Al2TeSeS3 (Cm) by rev-vdW-DF2 (remark: doubtful: the cell and its end members may not have kept one structure) => excess enthalpy over a mechanical mixture of C2/m Al2Te2S3 and C2/m Al2Se2S3 -4.151 meV atom⁻¹